{"compound": "the sublimation Sn3(Me)6S3(s) → Sn3(Me)6S3(g)", "system": "molecular crystal, space group P21/c, 8 formula units per primitive cell", "method": "rev-vdW-DF2", "remark": "this method missed its lab check on differences between like compounds; this functional's sublimation energies depend on the pseudopotentials", "enthalpy change on sublimation at 298 K [kJ mol⁻¹]": 112.5}